When Ag3Cu7 in C2/m, #12 is calculated with vdW-DF, the density of states within about 0.2 eV of the Fermi level is 0.270 states/eV per atom.
When NbW2CN2 in Amm2 (-2% uniaxial strain along [100]) is calculated with MACE-MPA-0 (machine-learned potential), the volume is 10 Å³ per atom.
We ran r²SCAN on TiVCr2N4 in Pmmm, #47 (at 2 GPa) and found that its theoretical band gap is 0.0 eV.
We ran sX-LDA on Ni2ZrSnO6 in R3, #146 (spins ferromagnetic) and found that its net magnetic moment is 0.4 μB per atom.